Crystal & System & Functional & Bader charge of As (ground state) [e] & Change in the Bader charge of As (from the perfect crystal) [e] \\
\hline
GaAs & boron atom occupying a gallium lattice site next to a copper atom occupying a gallium lattice site (B_{Ga}–Cu_{Ga}), charge -2, atom: As with 1 B at 2.14 Å, 1 Cu at 2.38 Å and 2 Ga at 2.45 to 2.46 Å, 2.1 Å from the defect & r²SCAN & -0.45 & 0.22 \\
CuAu-type In0.5Ga0.5As & beryllium atom occupying a gallium lattice site next to a hydrogen interstitial (Be_{Ga}–H_{i}), In and Ga in alternate (001) planes (the real alloy is mostly random), charge 0, atom: As with 1 H at 1.53 Å, 1 Ga at 2.47 Å and 2 In at 2.64 Å, 1.5 Å from the defect & r²SCAN & -0.26 & 0.43 \\